Calculated properties

Sc5Ni2Bi (I4/mcm)
functional: DFT-r2SCAN
mass that the first step takes up as H2: 0.37 %

Zr2MoIn (P4/mmm)
functional: DFT-r2SCAN
mass that the first step takes up as H2: 0.13 %

Zr8Bi (Cmcm)
functional: DFT-r2SCAN
mass that the first step takes up as H2: 0.54 %

Y3Cu2 (P4/mbm)
functional: DFT-r2SCAN
mass that the first step takes up as H2: 0.51 %